{"compound": "lone In atom on free-standing graphene with a triangular tetravacancy (central C and its three neighbours missing) singly H-terminated at its 6 rim sites", "method": "rev-vdW-DF2 on r2SCAN+rVV10 geometries", "remark": "not checked against measurements", "barrier to pass through the sheet from where it lands [eV]": 2.27}
{"compound": "one Rh atom on free-standing monolayer 1H-WS2 with O in place of one S of the upper face", "method": "RPBE on r2SCAN+rVV10 geometries", "remark": "not checked against measurements", "barrier to pass through the sheet from where it lands (from above) [eV]": 4.87, "barrier to pass through the sheet from where it lands (from below) [eV]": 5.30}
{"compound": "one Na atom on substrate-free monolayer 1H-MoS2 with a Mo-centred vacancy complex that includes all six S neighbours, three from each face", "method": "RPBE on r2SCAN+rVV10 geometries", "remark": "not checked against measurements; the empty opening is metastable; leaving the opening costs more", "barrier to pass through the sheet from where it lands [eV]": 0.55}
{"compound": "single Ir atom on suspended 1H-MoS2 monolayer with a 21.8° 5-7 tilt grain boundary having S-S bonds", "method": "HSE06+rVV10 on r2SCAN+rVV10 geometries", "remark": "not checked against measurements; the path didn't fully converge; a trap on the path costs more to leave; assumes that the spin changes freely; leaving the opening costs more", "barrier to pass through the sheet from where it lands [eV]": 0.73}